{"formula": "Ge₂SbSr₅", "sg": "#140", "xc": "r2SCAN", "mean Bader charge (Sr) [e]": 1.27, "mean Bader charge (Ge) [e]": -1.92, "mean Bader charge (Sb) [e]": -2.19}
{"formula": "zinc iron oxide", "sg": "#156", "xc": "r2SCAN+U", "mean Bader charge (Zn) [e]": 1.35, "mean Bader charge (Fe) [e]": 1.91, "mean Bader charge (O) [e]": -1.29}
{"formula": "NbPtSe₄", "sg": "#8", "xc": "r2SCAN+rVV10", "states at the Fermi level [per eV per atom]": 0.63}
{"formula": "AgCu₂PSe₄", "sg": "#121", "xc": "r2SCAN", "bulk modulus [GPa]": 64}
{"formula": "Ga₁₀GeO₂₀Sr₃", "sg": "#12", "xc": "r2SCAN", "volume [Å³/atom]": 12.8}
{"formula": "CuHgKS₂", "sg": "#13", "xc": "r2SCAN+rVV10 shifted to the HSE06 gap", "calculated onset above band gap [eV]": 0.51, "onset of direct absorption at 10 per μm [eV]": 3.31, "direct absorption at 589 nm [per μm]": 0.00, "efficiency of an ideal solar cell 0.5 μm thick by direct absorption [%]": 3.8}
{"formula": "Ir₇Nd₂", "sg": "#166", "xc": "r2SCAN", "colour CIELAB (L*)": 84, "colour CIELAB (a*)": -1, "colour CIELAB (b*)": 4, "colour CIELAB (C*)": 4}
{"formula": "GaLaO₈V₂", "sg": "#164", "xc": "r2SCAN", "formation energy [eV/atom]": -2.76}
{"formula": "RbNpN2", "sg": "C2/m", "xc": "r2SCAN", "energy above hull [meV/atom]": 0.0, "cohesive energy [eV/atom]": 4.75, "density [g/cm³]": 7.82, "formation energy with spin-orbit coupling [eV/atom]": -1.094}
{"formula": "LaPd9Sn2", "sg": "P4/mmm", "xc": "r2SCAN", "states at the Fermi level per eV per atom of its element (La 5d)": 0.22, "states at the Fermi level per eV per atom of its element (La 4f)": 0.029, "states at the Fermi level per eV per atom of its element (Pd 4d)": 0.097, "states at the Fermi level per eV per atom of its element (Sn 5s)": 0.020, "states at the Fermi level per eV per atom of its element (Sn 5p)": 0.23}
{"formula": "AgCu₃Y₂", "sg": "#99", "xc": "r2SCAN", "states at the Fermi level per eV per atom of its element (Y 4d)": 0.63, "states at the Fermi level per eV per atom of its element (Cu 3d)": 0.045, "states at the Fermi level per eV per atom of its element (Ag 4d)": 0.024}
{"formula": "B₃Ge₂Mn₈", "sg": "#59", "xc": "r2SCAN", "states at the Fermi level [per eV per atom]": 0.32}